Calculated properties

monoclinic Ga2O3, Ca replacing Ga paired with an O vacancy, charge +2, spin 1/2, on the Ga site with 4 O at a mean 1.84 Å and the O site with 3 Ga at a mean 1.91 Å, about C1 symmetry, nucleus: Ga with 4 O at 1.81 to 1.90 Å, 1.9 Å from the atom with the most spin by DD-PBE0 on HSE06 geometries => ⁶⁹Ga nuclear quadrupole coupling eQV_zz/h 31.7 MHz, net spin within the atom's Voronoi cell -0.007 electrons
α-GaN, In replacing Ga paired with Li replacing Ga, charge 0, spin 1, about C1 symmetry, nucleus: Ga with 4 N at 1.93 to 1.95 Å, 3.32 Å from the atom with the most spin by HSE06 => ⁶⁹Ga nuclear quadrupole coupling eQV_zz/h 13.0 MHz, η 0.18, net spin within the atom's Voronoi cell -0.005 electrons, s-orbital spin population in the atom's PAW sphere -0.006 electrons, Np↑ − Np↓ in the atom's PAW sphere -0.009 electrons, integrated d spin density inside the atomic PAW sphere 0.009 electrons